crystal; case; functional; remark; quadrupole coupling C_Q of ¹⁷O [MHz]; field-gradient asymmetry η
amorphous InGaZnO4 of low density (5.53 g/cm³); O atom (bonded to 3 In and 1 Zn at 2.10 to 2.18 Å), defect-free, quenched sample 3; r2SCAN; "such values missed their lab check; a learned potential made the glass; the sign means little, as η is near 1"; -3.12; 0.92